We ran PBEsol on AgBr₅ClCs₂Pb (I4mm, tetragonal) and found that its cell volume per atom is 33.6 A^3/atom.
We ran r²SCAN+SOC on In₄SbTe₃(100) surface (I4/mmm, tetragonal) (12.3 Å thick film) (remark: doubtful: it includes the strain energy of another functional's geometry) and found that its specific surface energy is 0.24 J/m2.
We ran PBEsol on Pb₃S₂Te (C2/c, monoclinic) (remark: without LO-TO splitting) and found that its maximum zone-center phonon frequency (no LO-TO splitting) is 199 cm-1.
When AuCu₅Sn₆ (P-31m, trigonal) is calculated with HSE06, the calculated bandgap energy is 0.00 eV.
We ran SevenNet-0 (machine-learned potential) on Cs₂PdTe₂ (Immm, orthorhombic) and found that its formation enthalpy is -0.85 eV atom⁻¹.
When MgPbSSe (P2/m) is calculated with r2SCAN, the lattice parameter a is 6.957 Å, the unit cell dimension b is 4.018 Å and the c is 7.122 Å.
We ran r2SCAN on a substitutional Ta impurity at the Ge site in Cu₂GeO₄ (Fddd, orthorhombic) (substitution level 1/4) (remark: not the ground state) and found that its substitution energy E_sub is -3.76 eV.
We ran HSE12+SOC on AlInPSb(001) surface (P2₁/m, monoclinic) (9.7 Å thick film) and found that its near-Fermi-level density of states (DOS, window half-width ≈ 0.2 eV) is 0.311 states/eV per atom.
We ran mBEEF on a substitutional P impurity at the C site (next to 6 Nb) in Al₂C₂Nb₃W (P3m1, trigonal) (substitution level 1/8) and found that its near-Fermi-level density of states (DOS, window half-width ≈ 0.4 eV) is 0.396 states/eV per atom.
We ran r²SCAN+D3(BJ)-ATM on Br₆Ca₂Hg (C2/m, monoclinic) (remark: doubtful) and found that its hole effective mass mh* harmonically averaged over directions is 1.205 m_0.
We ran PBEsol on AgGaS₂(010) surface (Pna2₁, orthorhombic) (4.0 Å thick film) and found that its EA is 3.69 eV.
We ran optB88-vdW on PdS₆Ti₂ (P-1, triclinic) (remark: doubtful) and found that its hole effective mass mh* harmonically averaged over directions is 1.040 m_0.
We ran HSE06 on Pb₄Se₂SnTe₃(010) surface (C2/m, monoclinic) (4.4 Å thick film) and found that its EA is 3.33 eV.
We ran r2SCAN on the (010) surface of Bi2S2Se (Immm) (5.5 Å film) and found that its valence band maximum below the vacuum level is 5.51 eV.
We ran HSE06 on a neutral B vacancy in BInIr₃ (Pm-3m, cubic) (40-atom simulation cell, with respect to the elemental phases) (remark: doubtful: it includes the strain energy of another functional's geometry) and found that its defect formation energy is 0.47 eV.
We ran LDA on a substitutional Tl impurity at the Al site (site 2 of 3) in Al₄Cu₃La₂Pt (P-4m2, tetragonal) (substitution level 1/16) and found that its near-Fermi-level density of states (DOS, window half-width ≈ 0.4 eV) is 0.663 states/eV per atom.
We ran PBEsol on Au₃Rh₂Zn₄(0001) surface (P-3m1, trigonal) (8.2 Å thick film) and found that its near-Fermi-level density of states (DOS, window half-width ≈ 0.2 eV) is 0.457 states/eV per atom.
When Tl2HgSiTe4 (I-42m) is calculated with HSE06, the calculated width of the largest electronic gap close to EF is 1.055 eV and the calculated gap between the highest occupied and lowest unoccupied levels is 1.055 eV.
When Ga₂Ru₂Sc(100) surface (P4/mbm, tetragonal) (14.1 Å thick film) is calculated with mBEEF, the near-Fermi-level density of states (DOS, window half-width ≈ 0.2 eV) is 0.426 states/eV per atom.
We ran rVV10 on a sheet of Sn2Mo2S5Se3 (Cm) (1 layer) (remark: doubtful) and found that its valence band maximum below the vacuum level is 5.55 eV.
When a neutral Fe-on-La antisite in NaLa2FeO6 (R-3) (30-atom cell) is calculated with HSE06, the calculated width of the largest electronic gap close to EF is 2.654 eV, the calculated gap between the highest occupied and lowest unoccupied levels is 2.654 eV, the M_tot per cell is 14 μB and the maximum spin magnetic moment on a single atom is 4.129 μB.
When AgAuGaTi (P4/nmm, tetragonal) is calculated with PBEsol, the net spin moment is 0.21 μB/atom.
When AuBaSn(11-20) surface (P6₃/mmc, hexagonal) (9.4 Å thick film) is calculated with PBEsol, the calculated bandgap energy is 0.00 eV.
We ran r2SCAN on a substitutional Al impurity at the Fe site (site 5 of 8) in CoFe₈Ni (P3m1, trigonal) (12.5% Al-doped) and found that its near-Fermi-level density of states (DOS, window half-width ≈ 0.4 eV) is 0.908 states/eV per atom, its spin polarization near the Fermi level is -63.65 %, its M_tot per cell is 19.89 μB and its maximum spin magnetic moment on a single atom is 2.668 μB.
We ran r2SCAN on Al₃GaGe₂W₃ (C2, monoclinic) and found that its near-Fermi-level density of states (DOS, window half-width ≈ 0.4 eV) is 0.327 states/eV per atom.
When Sc6Te3SeS2 (C2/m) is calculated with HSE12s, the calculated bandgap energy is 0.00 eV.
We ran MS2 on SSe₄Sn₅(100) surface (C2/m, monoclinic) (18.1 Å thick film) (remark: doubtful: the cells may differ in a second way, such as a distortion that only some of them made, so their differences needn't come from the stated change) and found that its work function φ is 4.40 eV.
When AuNbRh(110) surface (I4mm, tetragonal) (11.9 Å thick film) is calculated with PBEsol, the calculated bandgap energy is 0.00 eV.
When NbCoSi (Pnma) is calculated with TM, the near-Fermi-level density of states (DOS, window half-width ≈ 0.4 eV) is 0.509 states/eV per atom.
When the (110) surface of Li2MgIn (Fm-3m) (9.4 Å film) is calculated with HSE06, the calculated bandgap energy is 0.00 eV.
We ran r2SCAN on La2IrO5 (I-4) and found that its lattice parameter a is 9.106 Å and its c is 5.753 Å.
When CaCdOS (Pmm2, orthorhombic) is calculated with r²SCAN+D4, the calculated bandgap energy is 1.03 eV.